Computed values

compound  space group  theory  near-Fermi-level density of states (DOS, window half-width ≈ 0.2 eV) [states/eV per atom]
NbTaN₂  No. 26  optB88-vdW  0.289